DFT results

DD-RSH-CAM run on ordered Mg0.75Cd0.25Te (P-43m), interstitial zinc atom (Zn_i), ordered phase of the alloy finished: r_min(Zn–Te), charge state q = +2 = 2.71 angstrom, r_min(Zn–Mg), charge state q = 0 = 2.82 angstrom